Calculated properties

| Compound | Space group | Case | Method | Full width at half maximum of the emission band at 300 K for hole capture at charge +2 [eV] |
|---|---|---|---|---|
| CaF₂ | Fm3̄m | silicon-on-fluorine substitution (Si(F)) | DD-RSH-CAM | 1.03 |